{"formula": "(101)-oriented α-cristobalite SiO2 with 4.9 single surface silanol groups per square nanometer", "case": "etch step (*NH)2(*O)SiF + HF(g) + NH3(g) → (*NH)2SiF2 + *OH + NH3(g) (HF breaking the Si-O back bond, with NH3 as the proton's relay; NH in place of two of the site's O neighbours), 1.63 nm² surface cell", "xc": "rev-vdW-DF2//r2SCAN+rVV10", "remark": "r2SCAN+rVV10 missed its lab check on barriers; a higher saddle may lie on the way; a proton is already shared or passed in the adsorbed state; the products lie above the transition state; the saddle covers only a later part of the step", "intrinsic activation barrier (referenced to the adsorbed reactants) [eV]": 1.28}